Computed values

- tetragonal tungsten disilicide (110): PET-MAD E_ads(CO, molecular) (MLIP energies and geometries) -2.50 eV